hexagonal TaTe2 (tantalum(IV) telluride) (P63/mmc, no. 194) | r2SCAN+rVV10 | N_5d(EF) of Ta in states/(eV·Ta atom): 1.16 | N_5s(EF) of Te in states/(eV·Te atom): 0.011 | N_5p(EF) of Te in states/(eV·Te atom): 0.19
trigonal Sc3MgCu8 (P3m1, no. 156) | DFT-r2SCAN | N_3d(EF) of Sc in states/(eV·Sc atom): 1.01 | N_3d(EF) of Cu in states/(eV·Cu atom): 0.13
Ba2GaSn2 (Amm2) | DFT-r2SCAN | N_5d(EF) of Ba in states/(eV·Ba atom): 0.35 | N_4s(EF) of Ga in states/(eV·Ga atom): 0.044 | N_4p(EF) of Ga in states/(eV·Ga atom): 0.43 | N_5s(EF) of Sn in states/(eV·Sn atom): 0.050 | N_5p(EF) of Sn in states/(eV·Sn atom): 0.39
NdFeSi (P4/nmm) | DFT-r2SCAN | N_5d(EF) of Nd in states/(eV·Nd atom): 0.91 | N_3d(EF) of Fe in states/(eV·Fe atom): 0.81 | N_3p(EF) of Si in states/(eV·Si atom): 0.12
monoclinic PdPt5Cu6 (P2/m, no. 10) | DFT-r2SCAN | N_4d(EF) of Pd in states/(eV·Pd atom): 0.59 | N_5d(EF) of Pt in states/(eV·Pt atom): 0.82 | N_3d(EF) of Cu in states/(eV·Cu atom): 0.40
hexagonal Y6AuSb2 (P-62m, no. 189) | r2SCAN+rVV10 | N_4d(EF) of Y in states/(eV·Y atom): 0.75 | N_5d(EF) of Au in states/(eV·Au atom): 0.083 | N_5s(EF) of Sb in states/(eV·Sb atom): 0.013 | N_5p(EF) of Sb in states/(eV·Sb atom): 0.093
hexagonal Ho6FeSb2 (P-62m, no. 189) | r2SCAN+rVV10 | N_5d(EF) of Ho in states/(eV·Ho atom): 0.95 | N_3d(EF) of Fe in states/(eV·Fe atom): 0.44 | N_5s(EF) of Sb in states/(eV·Sb atom): 0.012 | N_5p(EF) of Sb in states/(eV·Sb atom): 0.12
tetragonal LaRhGeO (P4/nmm, no. 129) | DFT-r2SCAN | N_5d(EF) of La in states/(eV·La atom): 0.12 | N_4f(EF) of La in states/(eV·La atom): 0.032 | N_4d(EF) of Rh in states/(eV·Rh atom): 0.35 | N_4s(EF) of Ge in states/(eV·Ge atom): 0.045 | N_4p(EF) of Ge in states/(eV·Ge atom): 0.37 | N_2p(EF) of O in states/(eV·O atom): 0.041
Nb6NiAl2 (P-62m) | DFT-r2SCAN | N_4d(EF) of Nb in states/(eV·Nb atom): 0.79 | N_3d(EF) of Ni in states/(eV·Ni atom): 0.58 | N_3p(EF) of Al in states/(eV·Al atom): 0.21
YAgZn2 (Fm-3m) | DFT-r2SCAN | N_4d(EF) of Y in states/(eV·Y atom): 0.84 | N_4d(EF) of Ag in states/(eV·Ag atom): 0.079 | N_3d(EF) of Zn in states/(eV·Zn atom): 0.007
monoclinic Rh2Ga5 (C2/c, no. 15) | DFT-r2SCAN | N_4d(EF) of Rh in states/(eV·Rh atom): 0.28 | N_4s(EF) of Ga in states/(eV·Ga atom): 0.038 | N_4p(EF) of Ga in states/(eV·Ga atom): 0.13
triclinic Pt2Au13 (P-1, no. 2) | DFT-r2SCAN | N_5d(EF) of Pt in states/(eV·Pt atom): 0.42 | N_5d(EF) of Au in states/(eV·Au atom): 0.085
cubic InTi4S8 (F-43m, no. 216) | DFT-r2SCAN | N_5s(EF) of In in states/(eV·In atom): 0.012 | N_5p(EF) of In in states/(eV·In atom): 0.018 | N_3d(EF) of Ti in states/(eV·Ti atom): 0.35 | N_3p(EF) of S in states/(eV·S atom): 0.025
orthorhombic LaCuSi3 (Cmmm, no. 65) | DFT-r2SCAN | N_5d(EF) of La in states/(eV·La atom): 0.25 | N_4f(EF) of La in states/(eV·La atom): 0.093 | N_3d(EF) of Cu in states/(eV·Cu atom): 0.071 | N_3p(EF) of Si in states/(eV·Si atom): 0.17
orthorhombic MgAg2Zn10 (Fmmm, no. 69) | DFT-r2SCAN | N_4d(EF) of Ag in states/(eV·Ag atom): 0.031 | N_3d(EF) of Zn in states/(eV·Zn atom): 0.006
Pt4AgB (C2/c) | DFT-r2SCAN | N_5d(EF) of Pt in states/(eV·Pt atom): 0.37 | N_4d(EF) of Ag in states/(eV·Ag atom): 0.065 | N_2p(EF) of B in states/(eV·B atom): 0.16